* MnAlBO4 (Pnma, no. 62): r2SCAN+U ρ_calc 4.00 g/cc, signed distance to the hull of all other phases (positive above) 0 meV per atom